| crystal | symmetry | method | unscreened Drude plasma frequency ħω_p [eV] | minimum unscreened ħω_p over polarizations [eV] | ħω of the lowest plasmon [eV] | plasmonic quality factor −ε$_1$/ε$_2$ at 633 nm | solar energy absorption of an opaque layer [%] | T$_{vis}$ of a 10 nm film [%] |
|---|---|---|---|---|---|---|---|---|
| YSc2Ni | Immm | r2SCAN | 3.94 | 3.48 | 12.59 | 0.06 | 44 | 33 |